DFT-LDA predicts that the (001) surface of Cr2AgS4 (C2/m) (5.3 Å film) (remark: doubtful: it includes the strain energy of another functional's geometry) has a surface energy σ of 0.8 J/m².
HSE06 hybrid DFT predicts that the (112̄0) surface of Co₃PdNi (R3m, no. 160) (7.6 Å film) (remark: doubtful: the run may have ended in a false, metastable or unconverged electronic or spin state) has a magnetic moment of 1.4 μB per atom.
HISS predicts that vanadium on the W site in TaW₂Mo₅ (I4/mmm, no. 139) (1 in 8) has a DOS near EF (about ±0.4 eV) of 0.348 states/eV per atom.
HSE06 hybrid DFT gives Fe on the Cu site (FeCu) in Mg₃Y₂Cu (R3̄m, no. 166) (1 in 4) a DOS near EF (about ±0.4 eV) of 0.669 states/eV per atom, a spin polarisation in the vicinity of the Fermi level of -4.08 % and a largest atomic spin magnetic moment of 3.288 Bohr magnetons.